Within r²SCAN on r²SCAN+rVV10 geometries, intact adsorbed MoO2Cl2 on structurally distorted (100)-oriented cubic TaN with a bare surface (coverage 0.65 per nm²) (remark: the thin slab distorts; the surface is metastable, as it has a lower form) is found to have a surface work function in the presence of the adsorbate of 4.02 eV.
Within r²SCAN on r²SCAN+rVV10 geometries, intact adsorbed N2H4 on pristine TiN (100) facet (coverage 0.86 per nm²) is found to have a surface work function in the presence of the adsorbate of 1.88 eV.
Within r²SCAN on r²SCAN+rVV10 geometries, reacted hexafluorobutadiene (split into C4F5 (on Ni and Si) and F (on Si)) on clean NiSi(010) slab (Miller indices referred to the Pnma cell with b shortest) (coverage 0.89 per nm²) (remark: the thin slab distorts; the surface is metastable, as it has a lower form; other products may be lower) is found to have a surface work function in the presence of the adsorbate of 5.66 eV.
Within r²SCAN on r²SCAN+rVV10 geometries, intact adsorbed H2O on adsorbate-free Rh(111) (coverage 1.01 per nm²) is found to have a surface work function in the presence of the adsorbate of 4.63 eV.
Reacted Cr(CO)6 (split into C5CrO5 (on Cu) and CO (on Cu)) on adsorbate-free Cu(111) (coverage 1.14 per nm²) was studied in r²SCAN on r²SCAN+rVV10 geometries (remark: other products may be lower), where its surface work function in the presence of the adsorbate equals 5.32 eV.
Reacted GaMe3 (split into CH3Ga (on Ru), CH3 (on Ru) and CH3 (on Al and Ru)) on bare RuAl(110) (coverage 1.00 per nm²) was studied in r²SCAN on r²SCAN+rVV10 geometries (remark: other products may be lower), where its surface work function in the presence of the adsorbate equals 4.13 eV.
Within r²SCAN on r²SCAN+rVV10 geometries, reacted RuO4 (split into O3Ru (on Ir) and O (on Ir)) on adsorbate-free Ir(111) (coverage 0.98 per nm²) (remark: other products may be lower) is found to have a surface work function in the presence of the adsorbate of 5.86 eV.
Within r²SCAN on r²SCAN+rVV10 geometries, reacted B2H6 (split into B2H5 (on Mo) and H (on Mo)) on adsorbate-free Mo(110) (coverage 0.89 per nm²) (remark: other products may be lower) is found to have a surface work function in the presence of the adsorbate of 4.55 eV.
Reacted BF3 (split into BF2 (on Co) and F (on Si)) on CoSi2(111) without adsorbates, its outer trilayer consisting of one Co plane between two Si planes (coverage 0.91 per nm²) was studied in r²SCAN on r²SCAN+rVV10 geometries (remark: other products may be lower), where its surface work function in the presence of the adsorbate equals 5.71 eV.
Intact adsorbed Ti(NMe2)4 on pristine NiAl (110) facet (coverage 1.08 per nm²) was studied in r²SCAN on r²SCAN+rVV10 geometries, where its surface work function in the presence of the adsorbate equals 3.06 eV.
The adsorbed product of the step TiCl4 → TiCl3* + Cl* on adsorbate-free Ru(0001) (coverage 0.99 per nm²) was studied in r²SCAN on r²SCAN+rVV10 geometries (remark: the product may have lower forms), where its surface work function in the presence of the adsorbate equals 4.67 eV.
Reacted SiMe3(NHSiMe3) (split into C5H16NSi2 (on W) and CH3 (on W)) on adsorbate-free W(110) (coverage 0.88 per nm²) was studied in r²SCAN on r²SCAN+rVV10 geometries (remark: other products may be lower), where its surface work function in the presence of the adsorbate equals 3.59 eV.
Reacted AsH3 (split into AsH2 (on Si and Ti) and H (on Si and Ti)) on bare TiSi2 (001) substrate (C54 phase) (coverage 0.64 per nm²) was studied in r²SCAN on r²SCAN+rVV10 geometries (remark: the thin slab distorts; the surface is metastable, as it has a lower form; other products may be lower), where its surface work function in the presence of the adsorbate equals 3.72 eV.
The adsorbed product of the step MoO2Cl2 → MoO2Cl* + Cl* on adsorbate-free Al(111) (coverage 0.91 per nm²) was studied in r²SCAN on r²SCAN+rVV10 geometries (remark: not fully relaxed in its magnetic state; the product may have lower forms), where its surface work function in the presence of the adsorbate equals 5.05 eV.